First-principles data

## the reaction Mo(s) + H2O2(g) → MoO2(s) + H2(g)
rev-vdW-DF2 results
remark: not checked against measurements
electronic contribution to the reaction energy: -4.86 eV
Gibbs free energy change at 200 °C for gaseous reactants and products each at 1 bar: -4.71 eV
Gibbs free energy change at 300 °C for gaseous reactants and products each at 1 bar: -4.64 eV
Gibbs free energy change at 400 °C for gaseous reactants and products each at 1 bar: -4.57 eV

## reaction Ir(EtCp)(chd)(g) + 69/4 O2(g) → Ir(s) + 13 CO2(g) + 17/2 H2O(g), chd: 1,3-cyclohexadiene
rev-vdW-DF2 results
remark: this method missed its lab check, putting depositions too far uphill
electronic contribution to the reaction energy: -72.08 eV
Gibbs free energy change at 200 °C for gaseous reactants and products each at 1 bar: -73.65 eV
Gibbs free energy change at 300 °C for gaseous reactants and products each at 1 bar: -74.07 eV
Gibbs free energy change at 400 °C for gaseous reactants and products each at 1 bar: -74.49 eV

## the reaction Mo(PhMe)2(g) + 3 (CH3)3CNH2(g) → Mo(s) + 3 CH3C(CH2)CH3(g) + 3 CH3CN(g) + 4 C2H4(g)
r²SCAN+rVV10//rev-vdW-DF2 results
remark: this method missed its lab check, putting depositions too far uphill
electronic contribution to the reaction energy: 7.19 eV
Gibbs free energy change at 200 °C for gaseous reactants and products each at 1 bar: 1.34 eV
Gibbs free energy change at 300 °C for gaseous reactants and products each at 1 bar: 0.25 eV
Gibbs free energy change at 400 °C for gaseous reactants and products each at 1 bar: -0.82 eV

## reaction Ru(cymene)(chd)(g) + 21 CH3OH(g) → Ru(s) + 21 HCHO(g) + 16 CH4(g), chd: 1,3-cyclohexadiene, cymene: p-cymene
r²SCAN+rVV10//rev-vdW-DF2 results
remark: this method missed its lab check, putting depositions too far uphill
electronic contribution to the reaction energy: 10.09 eV
Gibbs free energy change at 200 °C for gaseous reactants and products each at 1 bar: -2.63 eV
Gibbs free energy change at 300 °C for gaseous reactants and products each at 1 bar: -4.71 eV
Gibbs free energy change at 400 °C for gaseous reactants and products each at 1 bar: -6.78 eV

## the reaction Rh(CH2CHCHCH2)Cp(g) + 25/2 H2(g) → Rh(s) + 9 CH4(g)
RPBE//rev-vdW-DF2 results
remark: this method missed its lab check, putting depositions too far uphill
electronic contribution to the reaction energy: -11.78 eV
Gibbs free energy change at 200 °C for gaseous reactants and products each at 1 bar: -7.75 eV
Gibbs free energy change at 300 °C for gaseous reactants and products each at 1 bar: -7.31 eV
Gibbs free energy change at 400 °C for gaseous reactants and products each at 1 bar: -6.83 eV

## reaction Co(acac)3(g) + 2 SiH4(g) → CoSi2(s) + 6 C2H4(g) + 3 CO2(g) + 5/2 H2(g), acac: acetylacetonate
rev-vdW-DF2 results
remark: this method missed its lab check, putting depositions too far uphill
electronic contribution to the reaction energy: 2.32 eV
Gibbs free energy change at 200 °C for gaseous reactants and products each at 1 bar: -4.11 eV
Gibbs free energy change at 300 °C for gaseous reactants and products each at 1 bar: -5.35 eV
Gibbs free energy change at 400 °C for gaseous reactants and products each at 1 bar: -6.59 eV

## the reaction TaCl5(g) + 9/2 Si2H6(g) → TaSi2(s) + 5/2 SiCl2(g) + 9/2 H2(g) + 9/2 SiH4(g)
r²SCAN+rVV10//rev-vdW-DF2 results
remark: this method missed its lab check, putting depositions too far uphill
electronic contribution to the reaction energy: 2.01 eV
Gibbs free energy change at 200 °C for gaseous reactants and products each at 1 bar: -1.57 eV
Gibbs free energy change at 300 °C for gaseous reactants and products each at 1 bar: -2.24 eV
Gibbs free energy change at 400 °C for gaseous reactants and products each at 1 bar: -2.90 eV

## the reaction MoO2Cl2(g) + 2 Si2Cl6(g) + 5 H2(g) → MoSi2(s) + 2 SiCl3OH(g) + 8 HCl(g)
r²SCAN+rVV10//rev-vdW-DF2 results
remark: this method missed its lab check, putting depositions too far uphill
electronic contribution to the reaction energy: 1.34 eV
Gibbs free energy change at 200 °C for gaseous reactants and products each at 1 bar: -0.03 eV
Gibbs free energy change at 300 °C for gaseous reactants and products each at 1 bar: -0.35 eV
Gibbs free energy change at 400 °C for gaseous reactants and products each at 1 bar: -0.67 eV

## reaction 3 Ir(acac)3(g) + 7/2 H2(g) + 5 SiH4(g) → Ir3Si5(s) + 9 CH3CHCH2(g) + 9 CH2CO(g) + 9 H2O(g), acac: acetylacetonate
optB88-vdW//rev-vdW-DF2 results
remark: this method missed its lab check, putting depositions too far uphill
electronic contribution to the reaction energy: 4.02 eV
Gibbs free energy change at 200 °C for gaseous reactants and products each at 1 bar: -9.21 eV
Gibbs free energy change at 300 °C for gaseous reactants and products each at 1 bar: -12.04 eV
Gibbs free energy change at 400 °C for gaseous reactants and products each at 1 bar: -14.82 eV

## reaction 2 RuCp2(g) + 3 SiH4(g) → Ru2Si3(s) + 2 CpH(g) + 5 C2H4(g)
r²SCAN+rVV10//rev-vdW-DF2 results
remark: this method missed its lab check, putting depositions too far uphill
electronic contribution to the reaction energy: -3.80 eV
Gibbs free energy change at 200 °C for gaseous reactants and products each at 1 bar: -5.10 eV
Gibbs free energy change at 300 °C for gaseous reactants and products each at 1 bar: -5.50 eV
Gibbs free energy change at 400 °C for gaseous reactants and products each at 1 bar: -5.89 eV

## reaction 13/4 [AlCl3]2(g) + TiI4(g) + 13/2 H2(g) → Al3Ti(s) + 13/4 AlCl2I(g) + 1/4 AlI3(g) + 13 HCl(g)
r²SCAN+rVV10//rev-vdW-DF2 results
remark: this method missed its lab check, putting depositions too far uphill
electronic contribution to the reaction energy: 17.45 eV
Gibbs free energy change at 200 °C for gaseous reactants and products each at 1 bar: 13.01 eV
Gibbs free energy change at 300 °C for gaseous reactants and products each at 1 bar: 12.12 eV
Gibbs free energy change at 400 °C for gaseous reactants and products each at 1 bar: 11.24 eV

## reaction WCl6(g) + 2 SiCl4(g) + 7 H2(g) → WSi2(s) + 14 HCl(g)
rev-vdW-DF2 results
remark: this method missed its lab check, putting depositions too far uphill
electronic contribution to the reaction energy: 6.23 eV
Gibbs free energy change at 200 °C for gaseous reactants and products each at 1 bar: 3.11 eV
Gibbs free energy change at 300 °C for gaseous reactants and products each at 1 bar: 2.46 eV
Gibbs free energy change at 400 °C for gaseous reactants and products each at 1 bar: 1.82 eV

## reaction of gaseous RuCl2(CO)3 with 4 Al(CH3)3(g) to give solid RuAl2, 2 Al(CH3)2Cl(g), 3 CO(g) and 8 CH3(g)
optB88-vdW//rev-vdW-DF2 results
remark: this method missed its lab check, putting depositions too far uphill
electronic contribution to the reaction energy: 12.04 eV
Gibbs free energy change at 200 °C for gaseous reactants and products each at 1 bar: 6.14 eV
Gibbs free energy change at 300 °C for gaseous reactants and products each at 1 bar: 5.08 eV
Gibbs free energy change at 400 °C for gaseous reactants and products each at 1 bar: 4.04 eV

## the reaction Cu(hfac)2(g) + 6 Al(CH3)2Cl(g) → CuAl(s) + 2 Al(hfac)(CH3)2(g) + 3 Al(CH3)Cl2(g) + 5 CH3(g), hfac: hexafluoroacetylacetonate
rev-vdW-DF2 results
remark: this method missed its lab check, putting depositions too far uphill
electronic contribution to the reaction energy: 4.16 eV
Gibbs free energy change at 200 °C for gaseous reactants and products each at 1 bar: 2.11 eV
Gibbs free energy change at 300 °C for gaseous reactants and products each at 1 bar: 1.76 eV
Gibbs free energy change at 400 °C for gaseous reactants and products each at 1 bar: 1.41 eV

## reaction of gaseous Ni(PF3)4 with 2 SiH3N(CH3)2(g) to give solid NiSi2, 4 PF3(g), 2 CH3NCH2(g) and 4 H2(g)
r²SCAN+rVV10//rev-vdW-DF2 results
remark: this method missed its lab check, putting depositions too far uphill
electronic contribution to the reaction energy: 4.48 eV
Gibbs free energy change at 200 °C for gaseous reactants and products each at 1 bar: -0.76 eV
Gibbs free energy change at 300 °C for gaseous reactants and products each at 1 bar: -1.70 eV
Gibbs free energy change at 400 °C for gaseous reactants and products each at 1 bar: -2.63 eV

## reaction Ti(CH3CH(CH3)O)4(g) + 2 SiH4(g) → TiSi2(s) + 4 CH3C(CH3)O(g) + 6 H2(g)
optB88-vdW//rev-vdW-DF2 results
remark: this method missed its lab check, putting depositions too far uphill
electronic contribution to the reaction energy: 5.75 eV
Gibbs free energy change at 200 °C for gaseous reactants and products each at 1 bar: 0.27 eV
Gibbs free energy change at 300 °C for gaseous reactants and products each at 1 bar: -0.71 eV
Gibbs free energy change at 400 °C for gaseous reactants and products each at 1 bar: -1.69 eV

## reaction Pt(acac)2(g) + SiH3CH3(g) → PtSi(s) + 2 CH3C(O)CHCCH2(g) + HCHO(g) + 2 H2(g) + H2O(g), acac: acetylacetonate
RPBE//rev-vdW-DF2 results
remark: this method missed its lab check, putting depositions too far uphill
electronic contribution to the reaction energy: 2.51 eV
Gibbs free energy change at 200 °C for gaseous reactants and products each at 1 bar: -0.98 eV
Gibbs free energy change at 300 °C for gaseous reactants and products each at 1 bar: -1.61 eV
Gibbs free energy change at 400 °C for gaseous reactants and products each at 1 bar: -2.24 eV

## reaction 2 Ni(tmeda)Cl2(g) + 10 Al(CH3)2Cl(g) → Ni2Al3(s) + 7 Al(CH3)Cl2(g) + 2 tmeda(g) + 13 CH3(g), tmeda: tetramethylethylenediamine
optB88-vdW//rev-vdW-DF2 results
remark: this method missed its lab check, putting depositions too far uphill
electronic contribution to the reaction energy: 18.04 eV
Gibbs free energy change at 200 °C for gaseous reactants and products each at 1 bar: 10.23 eV
Gibbs free energy change at 300 °C for gaseous reactants and products each at 1 bar: 8.88 eV
Gibbs free energy change at 400 °C for gaseous reactants and products each at 1 bar: 7.54 eV

## reaction 3 MoOCl4(g) + SiCl4(g) + 11 H2(g) → Mo3Si(s) + 16 HCl(g) + 3 H2O(g)
optB88-vdW//rev-vdW-DF2 results
remark: this method missed its lab check, putting depositions too far uphill
electronic contribution to the reaction energy: 5.53 eV
Gibbs free energy change at 200 °C for gaseous reactants and products each at 1 bar: 2.82 eV
Gibbs free energy change at 300 °C for gaseous reactants and products each at 1 bar: 2.14 eV
Gibbs free energy change at 400 °C for gaseous reactants and products each at 1 bar: 1.48 eV

## reaction 3 RhF6(g) + 17/4 Si2H6(g) → Rh3Si4(s) + 9/2 SiF4(g) + 51/4 H2(g)
optB88-vdW//rev-vdW-DF2 results
remark: this method missed its lab check, putting depositions too far uphill
electronic contribution to the reaction energy: -50.51 eV
Gibbs free energy change at 200 °C for gaseous reactants and products each at 1 bar: -55.57 eV
Gibbs free energy change at 300 °C for gaseous reactants and products each at 1 bar: -56.53 eV
Gibbs free energy change at 400 °C for gaseous reactants and products each at 1 bar: -57.51 eV

## reaction Sc(Me-amd)Cp2(g) + 3 AlH3(N(CH3)3)(g) → Al3Sc(s) + 12/5 CpH(g) + 3 N(CH3)3(g) + 2 HCN(g) + 29/5 H2(g), Me-amd: N,N'-dimethylacetamidinate
optB88-vdW//rev-vdW-DF2 results
remark: this method missed its lab check, putting depositions too far uphill
electronic contribution to the reaction energy: 7.10 eV
Gibbs free energy change at 200 °C for gaseous reactants and products each at 1 bar: 0.61 eV
Gibbs free energy change at 300 °C for gaseous reactants and products each at 1 bar: -0.58 eV
Gibbs free energy change at 400 °C for gaseous reactants and products each at 1 bar: -1.78 eV

## reaction Nb(N(CH3)2)5(g) + 19/2 SiH2Cl2(g) → NbSi2(s) + 4 SiHCl3(g) + 7/2 SiCl2(g) + 5 HCN(g) + 10 H2(g) + 5 CH4(g)
r²SCAN+rVV10//rev-vdW-DF2 results
remark: this method missed its lab check, putting depositions too far uphill
electronic contribution to the reaction energy: 11.73 eV
Gibbs free energy change at 200 °C for gaseous reactants and products each at 1 bar: -0.97 eV
Gibbs free energy change at 300 °C for gaseous reactants and products each at 1 bar: -3.26 eV
Gibbs free energy change at 400 °C for gaseous reactants and products each at 1 bar: -5.55 eV

## reaction 3/4 Ni2Si(s) + SiH3Cl(g) → 3/2 NiSi(s) + 1/4 SiCl4(g) + 3/2 H2(g)
rev-vdW-DF2 results
remark: not checked against measurements
electronic contribution to the reaction energy: -0.48 eV
Gibbs free energy change at 200 °C for gaseous reactants and products each at 1 bar: -0.79 eV
Gibbs free energy change at 300 °C for gaseous reactants and products each at 1 bar: -0.85 eV
Gibbs free energy change at 400 °C for gaseous reactants and products each at 1 bar: -0.90 eV